DFT results

At the HSE06@PBE level, Al3As2Sb (100) (No. 44) (8.3 Å film) shows a calculated band gap of 1.7 eV.
According to PBEsol, VGe3 (No. 223) has a cell parameter a of 5.015 Å.
At the PBEsol level, the Bi(Se) defect in a sheet of PtSSe (1 in 12) shows a substitutional energy of 1.3 eV.
According to MACE-MPA-0 (machine-learned potential), the O(i)^× defect in HfZrSi2O8 (No. 119) (36-atom cell, from the pure elements) has an energy of formation of 2.5 eV.
At the PBEsol level, TiO2 (No. 180) shows a calculated widest band gap in the vicinity of the Fermi level of 3.389 eV and a calculated electronic gap between occupied and empty levels of 3.389 eV. Experimentally, TiO2 (phase not stated) has a band gap of 3.0 eV (298 K).
At the r²SCAN level, the v(Hf)^× defect (site 4 of 4) in Hf2CN (No. 10) (24-atom cell) shows a D(E) averaged from about 0.4 eV below to about 0.4 eV above EF of 0.144 states/eV per atom.
According to r²SCAN, RuNi (10-10) (No. 166) (5.2 Å film) (remark: doubtful: it includes the strain energy of another functional's geometry) has a surface energy γ of 2.7 J/m².
According to WC, ScAlN2 (11-20) (No. 156) (5.0 Å film) has an ionization energy of 4.1 eV.
According to PBEsol, the Al(Sb)^× defect (next to 1 Al and 3 In) in InAlSb2 (No. 156) (36-atom cell, from the pure elements) (remark: doubtful) has an energy of formation of 1.6 eV.
According to HSEsol, the (10-10) surface of Sc2AlN3 (P-3m1) (13.4 Å film) has a calculated band gap of 1.8 eV.
According to LDA, the Br(S) defect (next to 3 Mo) in TaMoS4 (No. 187) (1 in 16) has a D(E) averaged from about 0.4 eV below to about 0.4 eV above EF of 0.397 states/eV per atom.
According to PBEsol, the (110) surface of ScZrGa2 (Pmmm) (9.6 Å film) has a surface energy γ of 1.4 J/m².